polar o-phase (Pca21) ZrO₂ (111) film with 2 layers of metal ions and vacuum on both sides, polar axis ∥ c, 4 (O → 2 F)/46 Å² on each face, +/− faces defined by as-cut P; r2SCAN on r2SCAN+rVV10 geometries (remark: not checked against measurements; the film left that phase as it relaxed, and what it became depends on the search; the phase may yet survive in DFT); E_vac at the face with positive polarisation charge referenced to E_vac at the face with negative polarisation charge -0.12 eV
free-standing wurtzite (P6_3mc) ZnO(0001) slab with 6 cation layers, 2×2 in-plane cell, positive termination decorated with Cl⁻ and negative termination with H⁺, 1 of each per 36 Å²; PBEsol on r2SCAN+rVV10 geometries (remark: not checked against measurements; unsure, as the film's gap is nearly or fully closed in r2SCAN+rVV10; sensitive to the arrangement of H); E_vac at the face with positive polarisation charge referenced to E_vac at the face with negative polarisation charge -1.53 eV